First-principles data

Q: What does ωB97M-V/SMD//B3LYP-D4 with no outer waters give for aqueous [Pd(CH3N5)(OH)(H2O)2]⁺ (square planar, singlet, ligand bound by 1 ring N, protonated at ring N; ligand, in any protonation state: 5-aminotetrazolate)?
A: The IAO net charge q(Pd) is 0.97 e, the intrinsic atomic orbital charge on the 5-aminotetrazolate ligand is 0.25 e, the average intrinsic atomic orbital (IAO) charge per coordinated water molecule is 0.16 e, the partial charge on the hydroxide ligand from intrinsic atomic orbital analysis is -0.54 e and the q_IAO(most positive H) is 0.447 e.